Simulation summary

- CuInTe2 [I-42d], (110) surface, 8.7 Å film: GGA-PBEsol E$_{surf}$ 0.37 J m⁻²
- Ge$_4$Si$_3$C(11$\bar{2}$0) surface [P3m1], 9.4 Å film: GGA-PBEsol E$_{surf}$ 0.62 J m⁻²
- tantalum heminitride (Ta$_2$N) [I4$_1$/amd], (110) slab, 7.7 Å film: LDA (remark: doubtful: it includes the strain energy of another functional's geometry) E$_{surf}$ 3.64 J m⁻²
- MoOSe(001) surface [P2$_1$3], 11.1 Å film: GGA-PBEsol (remark: doubtful: the cells may differ in a second way, such as a distortion that only some of them made, so their differences needn't come from the stated change) E$_{surf}$ 0.11 J m⁻²
- D022 titanium trialuminide(100) surface [I4/mmm], 9.5 Å film: PET-OMat-S (machine-learned potential) E$_{surf}$ 1.71 J m⁻²
- MnVO4 [Cmmm], (100) surface, 12.6 Å film: RPBE E$_{surf}$ 0.47 J m⁻²
- sodalite-type magnesium monoxide(001) surface, 6.6 Å film: GGA-PBE E$_{surf}$ 2.19 J m⁻²; vs experiment: MgO (rock-salt, Fm-3m): surface energy = 1.2 J/m² ((001) face)
- In$_4$GaAs$_2$Sb$_3$(11$\bar{2}$0) surface [R3m], 4.4 Å film: GGA-PBEsol E$_{surf}$ 0.39 J m⁻²
- CoNiSi$_4$(100) surface [P4/nmm], 5.6 Å film: PET-OMat-S (machine-learned potential) E$_{surf}$ 1.51 J m⁻²
- TiZrCN [P4/mmm], (110) surface, 9.0 Å film: r²SCAN E$_{surf}$ 1.30 J m⁻²
- GaAlO3 [Cc], (010) surface, 11.2 Å film: GGA-PBEsol E$_{surf}$ 1.09 J m⁻²
- β-gallium sesquioxide(001) surface, 11.3 Å film: revPBE (remark: doubtful: it includes the strain energy of another functional's geometry) E$_{surf}$ 1.25 J m⁻²
- rock-salt cadmium(II) selenide(110) surface, 6.0 Å film: GGA-PBEsol E$_{surf}$ 0.68 J m⁻²
- delta1-molybdenum mononitride(11$\bar{2}$0) surface, 10.0 Å film: MACE-MPA-0 (machine-learned potential) E$_{surf}$ 2.06 J m⁻²
- YAlSi(100) surface [Cmcm], 6.0 Å film: GGA-PBEsol E$_{surf}$ 1.44 J m⁻²
- SnSiO$_4$(010) surface [Cmmm], 12.9 Å film: WC E$_{surf}$ 1.25 J m⁻²